Simulation summary

* O_i near the a-Al2O3/a-In3GaZn2O8 interface, on the a-Al2O3 side, 1.3 Å from interface 1, bonds: 2 O at charge +2, 3 Al at charge -2: TASK (remark: one site in one model; the glass itself may hold the carrier; includes a wider rearrangement of the stack; the defect moves or rebonds away from this site; not converged with the cell's size; its depth differs with its charge; the same calculation in HSE06 missed its lab check) Fermi level above the amorphous In3GaZn2O8 VBM at which charge states 0 and -2 have equal formation energy 0.46 eV
* Zn_Hf defect near the interface between amorphous HfO2 and the amorphous In3GaZn2O8 beneath it, layer: amorphous HfO2, distance from interface 2: 0.9 Å, bonded atoms: 8 O: DFT-r2SCAN (remark: one site in one model; a metastable level in HSE06; the glass itself may hold the carrier; the same calculation in HSE06 missed its lab check) Fermi level above the amorphous In3GaZn2O8 VBM at which charge states -1 and -2 have equal formation energy 0.63 eV